At the r²SCAN level, a (11-20) slab of ClFTi (P6_3/mmc, hexagonal) (slab thickness = 8.1 Å) (remark: doubtful: it includes the strain energy of another functional's geometry) shows an E_surf of -0.37 J/m^2.
At the r²SCAN level, a (1 1 0) slab of B1 lead monosulfide (slab thickness = 8.5 Å) (remark: doubtful: it includes the strain energy of another functional's geometry) shows an E_surf of 0.29 J/m^2.
At the LDA level, the (110) surface of Pb3S2Se (I4/mmm) (12.2 Å film) (remark: doubtful: it includes the strain energy of another functional's geometry) shows an E_surf of 0.24 J/m^2.
According to PET-OMat-S (machine-learned potential), the (100) surface of ScInN2 (C2/m) (6.8 Å film) has an E_surf of 0.84 J/m^2.
According to GGA-PBE, a (0 0 1) slab of Pd4Se (palladium selenide) (P-42_1c, tetragonal) (slab thickness = 5.6 Å) (remark: doubtful: it includes the strain energy of another functional's geometry) has an E_surf of 0.74 J/m^2.
According to GGA-PBEsol, a (0 0 1) slab of iron trigallide (FeGa3) (P4_2/mnm, tetragonal) (slab thickness = 6.6 Å) (remark: doubtful: it includes the strain energy of another functional's geometry) has an E_surf of 1.92 J/m^2.
At the GGA-PBEsol level, a (11-20) slab of TaWN2 (tantalum tungsten nitride) (P-6m2, hexagonal) (slab thickness = 8.7 Å) (remark: doubtful: it includes the strain energy of another functional's geometry) shows an E_surf of 2.44 J/m^2.
According to SevenNet-l3i5 (machine-learned potential), a (11-20) slab of AlAsGaSb (P3m1, trigonal) (slab thickness = 4.2 Å) has an E_surf of 0.39 J/m^2.